First-principles data

When a lone Cr ad-atom on Mo(110) is calculated with r2SCAN+rVV10 (remark: this method missed its lab check on metal adatoms; functionals disagree on its spin), the adsorption energy relative to the free atom (negative = bound) is -3.038 eV.
We ran DFT-PBEsol on a single Pt adatom on Pt(111) under 3% biaxial compressive strain (remark: the same calculation in r2SCAN+rVV10 missed its lab check on metal adatoms) and found that its adsorption energy relative to the free atom (negative = bound) is -4.797 eV.
When an isolated Mo adatom on one pseudomorphic Mo layer grown on Ru(0001) is calculated with DFT-PBEsol (remark: the same calculation in r2SCAN+rVV10 missed its lab check on metal adatoms; the added element's arrangement is assumed), the adsorption energy relative to the free atom (negative = bound) is -6.025 eV.
We ran rev-vdW-DF2 on an isolated C atom on a single MoS2 layer (remark: not checked against measurements; the adatom is metastable, as it's lower once it enters or rearranges the surface) and found that its adsorption energy relative to the free atom (negative = bound) is -2.362 eV.
We ran RPBE on a lone Ni ad-atom on Co(0001) (remark: the same calculation in r2SCAN+rVV10 missed its lab check on metal adatoms) and found that its adsorption energy relative to the free atom (negative = bound) is -3.274 eV.
When a lone Fe ad-atom on Cu(111) is calculated with DFT-PBEsol (remark: the same calculation in r2SCAN+rVV10 missed its lab check on metal adatoms), the adsorption energy relative to the free atom (negative = bound) is -3.252 eV.
We ran DFT-PBEsol on a single Ru adatom on W(110) under 3% of biaxial compression (remark: the same calculation in r2SCAN+rVV10 missed its lab check on metal adatoms) and found that its adsorption energy relative to the free atom (negative = bound) is -7.507 eV.
When a single adsorbed Rh atom on Rh(111) surface-alloyed with Mg to 25% of the top layer is calculated with RPBE (remark: the same calculation in r2SCAN+rVV10 missed its lab check on metal adatoms; the added element's arrangement is assumed), the adsorption energy relative to the free atom (negative = bound) is -4.071 eV.
We ran rev-vdW-DF2 on Ru/β-Mo2N(001) (single adatom, clean surface) (remark: the same calculation in r2SCAN+rVV10 missed its lab check on metal adatoms) and found that its adsorption energy relative to the free atom (negative = bound) is -5.619 eV.
We ran r2SCAN+rVV10 on a lone Ru adatom on the W-alloyed Ta(110) surface, with W in 25% of top-layer sites (remark: this method missed its lab check on metal adatoms; the added element's arrangement is assumed) and found that its adsorption energy relative to the free atom (negative = bound) is -6.988 eV.
When a single Cu adatom on one layer of pseudomorphic Ru on Ir(111) is calculated with r2SCAN+rVV10 (remark: this method missed its lab check on metal adatoms; the program warned about an electronic state; the added element's arrangement is assumed), the adsorption energy relative to the free atom (negative = bound) is -3.769 eV.
When a single Mo adatom on Si(100)-(2×1), with one H on each dimer atom is calculated with rev-vdW-DF2 (remark: the same calculation in r2SCAN+rVV10 missed its lab check on metal adatoms; the adatom is metastable, as it's lower once it enters or rearranges the surface; it lies within the top layers, so is no ordinary adatom), the adsorption energy relative to the free atom (negative = bound) is -3.341 eV.